SnGeSiN4 (P21/m), (010)-oriented surface, slab thickness = 6.2 Å | HSE06@PBE | theoretical E_gap: 1.81 eV
rutile GeO2 (P42/mnm), (101) surface, 4.8 Å film | PBE (remark: doubtful: it includes the strain energy of another functional's geometry) | surface energy: 0.97 J m⁻²
GeZrO4 (Cmmm), (010)-oriented surface, slab thickness = 10.0 Å | PBE (remark: doubtful: it includes the strain energy of another functional's geometry) | surface energy: 1.12 J m⁻²
SnZnO3 (C2/m) | MACE-MPA-0 (machine-learned potential) | ΔE_f: -1.67 eV/atom